## a single Rh adatom on bare WC(0001), ending in W
r2SCAN+rVV10 results
shortest distance to an W atom at the most stable adsorption site: 2.50 Å
vertical distance above the outermost atom of the clean surface, at the minimum-energy site: 1.86 Å
net Bader charge at the lowest-energy adsorption site: -0.65 e
adatom spin moment magnitude (Hirshfeld) at the preferred adsorption site: 0.46 μ_B

## a single Ru adatom on W(110) with Al in a quarter of its top layer
r2SCAN+rVV10 results
remark: the added element's arrangement is assumed
distance to the closest W atom at the transition state for the easiest surface hop: 2.26 Å
adatom height at the transition state of the easiest hop, relative to the clean surface's outermost atom: 1.57 Å
Bader charge at the transition state of the lowest-barrier hop: -0.95 e
abs(μ<sub>spin</sub>) on the adatom (Hirshfeld, easiest-hop saddle): 0.54 μ_B

## Cu/W(2 ML)/Ta(110) (single adatom, pseudomorphic film)
r2SCAN+rVV10 results
remark: the added element's arrangement is assumed
distance to the closest W atom at the transition state for the easiest surface hop: 2.48 Å
adatom height at the transition state of the easiest hop, relative to the clean surface's outermost atom: 1.94 Å
Bader charge at the transition state of the lowest-barrier hop: -0.23 e
abs(μ<sub>spin</sub>) on the adatom (Hirshfeld, easiest-hop saddle): 0.00 μ_B